DFT results

| Compound | System | Method | Remark | Electron barrier (interface that the polarization points away from) [eV] | Electron barrier (interface that the polarization points toward) [eV] | Hole barrier (interface that the polarization points away from) [eV] | Hole barrier (interface that the polarization points toward) [eV] |
|---|---|---|---|---|---|---|---|
| polar Pca2_1 Hf₀.₅Zr₀.₅O₂(001) slab between the (110) faces of two tungsten electrodes shorted together | 8 cation layers thick, ordered alloy, bcc W strained to match the film, abrupt single-domain model, polarization referenced to cubic fluorite, top interface with all outermost cations replaced by Al and 1/2 O removed per outermost cation, polarization pointing toward that interface | LDA on r2SCAN+rVV10 geometries | the same calculation in HSE06 missed its lab check | 1.30 | 1.17 | 2.69 | 2.82 |